Mo2PtNi in I4/mmm
functional: PET-OMat-S (machine-learned potential)
C44: 138.9 GPa
Poisson's ratio (Voigt–Reuss–Hill average): 0.319

Cs2AlF5 in P4/mmm
functional: hybrid DFT (HSE06)
E_f: -3.36 eV atom⁻¹

Ca2InSbO6 in C2/m
functional: optPBE-vdW
hole conductivity effective mass (directional harmonic mean): 1.917 m_0

Ag3VTe4 in P-43m, under biaxial strain of +2% in the (110) plane, other dimensions fixed
functional: hybrid DFT (HSE06)
remark: without LO-TO splitting
highest Γ-point phonon frequency: 270 1/cm

CaAg2Se2 in P-3m1
functional: vdW-DF2
lowest zone-centre optic mode frequency (negative when imaginary): 50.82 1/cm

Na2AgNbO4 in I-42m
functional: DFT-PBEsol
bulk elastic modulus: 56 GPa

alpha-Ti in P63/mmc, +2.4% biaxial strain in the (10-10) plane, other dimensions held
functional: vdW-DF
remark: without LO-TO splitting
highest Γ-point phonon frequency: 136 1/cm

HfZrBi in I4/mmm
functional: PET-OMAD-S (machine-learned potential)
remark: without LO-TO splitting
highest Γ-point phonon frequency: 230 1/cm